Simulation summary

[SevenNet-0 (machine-learned potential)] Zr2Be17 (R-3m), neutral Be monovacancy (12-fold site), 38-atom cell, Be-rich: defect formation enthalpy ΔHf = 1.2 eV
[PET-OMat-S (machine-learned potential)] Ga2Au8Mg (P-1), neutral Au monovacancy (site 1 of 4), 33-atom cell, from the pure elements: defect formation enthalpy ΔHf = 0.3 eV